First-principles data

PBEsol on r2SCAN+rVV10 geometries gives a polar o-phase (Pca21) HfO<sub>2</sub> (001) film with 6 layers of metal ions and vacuum on both sides ([001] polar axis, two-sided H<sub>2</sub>O adsorption, 1 per side per 26 Å² cell, sides defined by the as-cut polarization) (remark: not checked against measurements; the film left that phase as it relaxed, and what it became depends on the search; sensitive to the arrangement of H) a vacuum level of the positively polarized surface relative to the negatively polarized surface of 0.00 eV.